r2SCAN ΔSCF on r2SCAN+rVV10 geometries gives a surface Ti atom (bonded to 5 N, and to O of the adsorbate; level with the adsorbate-free surface's top heavy atom; one of 2 alike) beside intact adsorbed CO2 on pristine TiN(100) (adsorbed at an areal density of 0.86/nm²) (remark: its lab check passed, but had no case like this) a core-level Ti 2p3/2 binding-energy shift (relative to the substrate's own line) of 0.31 eV, an initial-state part of the Ti 2p3/2 shift (relative to the substrate's own line) of 0.44 eV and a final-state (screening) part of the Ti 2p3/2 shift (relative to the substrate's own line) of -0.13 eV.